Au₂Cu₃(0001) (R-3m) (14.3 Å film) was studied in HSE12, where its electronic DOS in a window of about ±0.2 eV centered on the Fermi energy equals 0.232 states/eV per atom.
The (11-20) surface of Zr4GeC2As (P-6m2) (8.4 Å film) was studied in BEEF-vdW, where its electronic DOS in a window of about ±0.2 eV centered on the Fermi energy equals 0.401 states/eV per atom.